Hf0.5Zr0.5O2 in the tetragonal P42/nmc structure with Y replacing 18.8% of the cations, charge-balanced by vacancies on 4.69% of the O sites, zero stress, one Hf13Zr13Y6O61 special quasirandom structure (SQS) / PBEsol (remark: the tetragonal cell is distorted, and is tetragonal only on average; nearer to cubic than to tetragonal) / shortest lattice parameter of the pseudocubic cell 5.116 angstrom / middle pseudocubic lattice parameter 5.125 angstrom / largest pseudocubic lattice parameter 5.125 angstrom
pristine Mo(110) surface, reaction SiH2Cl* → SiH2* + Cl* (further dissociation; following SiH2Cl2 → SiH2Cl* + Cl*; the grafted Si is bonded to three Mo of the surface), A = 1.12 nm² per surface cell / transition-state theory on RPBE//r2SCAN+rVV10 (remark: not checked against measurements) / log10 of the rate coefficient for crossing the barrier, in s⁻¹, at 100 °C 7.9 / log10 of the rate coefficient for crossing the barrier, in s⁻¹, at 200 °C 8.9 / log10 of the rate coefficient for crossing the barrier, in s⁻¹, at 300 °C 9.5 / log10 of the rate coefficient for crossing the barrier, in s⁻¹, at 400 °C 10.0
P21/c ZrO2 co-doped with 6.25% Y and 6.25% Ga on the cation sublattice, charge-compensated by vacancies on 3.12% of O sites, zero stress, one Zr28Y2Ga2O62 special quasirandom structure (SQS) / r2SCAN+rVV10 / CN_eff(Y) 6.7 / mean bond length at Y sites 2.266 angstrom / CN_eff(Zr) 6.5 / mean bond length at Zr sites 2.134 angstrom / CN_eff(Ga) 5.3 / mean bond length at Ga sites 1.974 angstrom
chlorine interstitial (Cl_i) in amorphous Ga-Zn oxide with Ga:Zn = 5:1, charge -1, as a chloride ion, with Cl bonded to Ga at 2.26 Å / r²SCAN (remark: a learned potential made the glass) / highest harmonic frequency from a partial Hessian of the defect atoms only 279 1/cm / Bader charge q_Bader of that Cl -0.66 e
the gas-phase dissociative electron attachment e⁻ + Ru(NMe2)2 → Ru(NMe2) + NMe2⁻ / r2SCAN-D4//ωB97X-D3(BJ) (remark: not checked against measurements) / thermochemical threshold E_th(0 K) 2.52 eV
Ti(CH3)Cl(a) → Ti(CH3)(a) + Cl(a) on the Al-terminated (110) face of Al3Ti / harmonic transition-state theory on RPBE//rev-vdW-DF2 (remark: the program warned about an electronic state) / log10(k_f/s⁻¹) at 200 °C 2.1 / log10(k_f/s⁻¹) at 300 °C 4.0 / log10(k_f/s⁻¹) at 400 °C 5.3 / log10 of the backward rate constant in site⁻¹ s⁻¹ at 300 °C and unit coverages 10.8
reaction N2* → 2 N* on Ni-terminated δ-Ni2Si(100) (axes b < a < c) / optB88-vdW//rev-vdW-DF2 (remark: the same calculation in rev-vdW-DF2 missed its lab check; a much lower path may exist) / forward activation barrier from the adsorbed reactant 2.55 eV / TS energy vs. gas-phase reactant 1.67 eV
Cl at the Σ9 (221)[1-10] symmetric tilt grain boundary in fcc Cu, substituting for Cu 2.2 Å from the boundary plane, one solute atom per 0.77 nm² / r²SCAN (remark: this method missed its lab check) / segregation energy from substitutional solution in bulk copper (negative when the solute is bound) -0.61 eV